compound & system & functional & remark & log10 of the rate per molecule in s⁻¹ under 100 Pa of the co-reactant (200 °C) & log10 of the rate per molecule in s⁻¹ under 100 Pa of the co-reactant (300 °C) & log10 of the rate per molecule in s⁻¹ under 100 Pa of the co-reactant (400 °C) \\
\hline
gas-phase reaction Mo(NtBu)2(NMe2)2 + NH3 → Mo(NtBu)2(NH2)(NMe2) + HNMe2 & - & transition-state theory on PBE0-D3(BJ) & not checked against measurements; the barrier from the reactants' complex may be much higher & -2.9 & -2.0 & -1.3 \\
gas-phase reaction Ni(acac)2 + HF → NiF(acac) + Hacac & acac: acetylacetonato & transition-state theory on CCSD(T)//PBE0-D3(BJ) & not checked against measurements; the saddle lies below the separated products; a ground state's spin is unsure; the products need a change of spin; the barrier from the reactants' complex may be much higher & -3.6 & -2.4 & -1.5 \\
gas-phase reaction Fe(hfac)3 + H2O → Fe(OH)(hfac)2 + Hhfac & hfac: hexafluoroacetylacetonato & transition-state theory on ωB97M(2)//PBE0-D3(BJ) & not checked against measurements; the saddle lies below the separated products; a ground state's spin is unsure; the barrier from the reactants' complex may be much higher & -5.6 & -4.2 & -3.2 \\
gas-phase reaction SiH2Me2 + HF → SiHMe2F + H2 & - & transition-state theory on r2SCAN-D4//PBE0-D3(BJ) & not checked against measurements; the barrier from the reactants' complex may be much higher & -7.6 & -5.7 & -4.4 \\
the gas-phase reaction Y(OMe)3 + H2O → Y(OH)(OMe)2 + MeOH & - & transition-state theory on CCSD(T)//PBE0-D3(BJ) & not checked against measurements; the saddle lies below the separated products; the reactants first form a complex; the barrier from the reactants' complex may be much higher & 6.6 & 6.7 & 6.8 \\
gas-phase reaction Rh(hfac)(cod) + H2 → RhH(cod) + Hhfac & cod: 1,5-cyclooctadiene, hfac: hexafluoroacetylacetonato & transition-state theory on ωB97M-V//PBE0-D3(BJ) & not checked against measurements; the saddle lies below the separated products; oxidative addition wasn't searched & -10.9 & -7.1 & -4.4 \\
gas-phase reaction AlBr3 + H2O → AlBr2(OH) + HBr & - & transition-state theory on ωB97M-V//PBE0-D3(BJ) & not checked against measurements; the saddle lies below the separated products; the reactants first form a complex; the barrier from the reactants' complex may be much higher & 4.8 & 4.6 & 4.5 \\
the gas-phase reaction Sn(OEt)4 + HF → SnF(OEt)3 + EtOH & - & transition-state theory on PBE0-D3(BJ) & not checked against measurements; the saddle lies below the separated products; the reactants first form a complex; the barrier from the reactants' complex may be much higher & 6.2 & 5.6 & 5.1 \\